DFT results

crystal; space group; method; result
ScCu₂Zn; P6₃/mmc, No. 194; r2SCAN meta-GGA; "interband ε2 (0.5 eV) 98; interband ε2 (0.75 eV) 42; interband ε2 (1 eV) 21; interband ε2 (1.25 eV) 14; interband ε2 (1.5 eV) 9.1; interband ε2 (2 eV) 10"
BaYbCdSb₂; Cmc2₁, No. 36; r2SCAN+rVV10; "interband ε2 (0.5 eV) 6.8; interband ε2 (0.75 eV) 5.0; interband ε2 (1 eV) 4.3; interband ε2 (1.25 eV) 4.1; interband ε2 (1.5 eV) 3.6; interband ε2 (2 eV) 5.6"
La₂NiPt₆Ge; C2/m, No. 12; r2SCAN meta-GGA; "interband ε2 (0.5 eV) 49; interband ε2 (0.75 eV) 35; interband ε2 (1 eV) 37; interband ε2 (1.25 eV) 36; interband ε2 (1.5 eV) 33; interband ε2 (2 eV) 25"
AgPdSe₂; R3m, No. 160; r2SCAN meta-GGA; "interband ε2 (0.5 eV) 40; interband ε2 (0.75 eV) 36; interband ε2 (1 eV) 24; interband ε2 (1.25 eV) 15; interband ε2 (1.5 eV) 12; interband ε2 (2 eV) 13"
Ca2AgGe2; P4/mbm; r2SCAN meta-GGA; "interband ε2 (3 eV) 7.9; interband ε2 (5 eV) 6.9"
Mn₅Rh₃; Cmmm, No. 65; r2SCAN meta-GGA; "interband ε2 (0.5 eV) 55; interband ε2 (0.75 eV) 38; interband ε2 (1 eV) 30; interband ε2 (1.25 eV) 33; interband ε2 (1.5 eV) 36; interband ε2 (2 eV) 32"
Cu₂AsS₃; Cmc2₁, No. 36; r2SCAN meta-GGA; "interband ε2 (3 eV) 6.7; interband ε2 (5 eV) 3.7"
NbNiIr₂; P4/mmm, No. 123; r2SCAN meta-GGA; "interband ε2 (0.5 eV) 28; interband ε2 (0.75 eV) 32; interband ε2 (1 eV) 33; interband ε2 (1.25 eV) 35; interband ε2 (1.5 eV) 41; interband ε2 (2 eV) 47"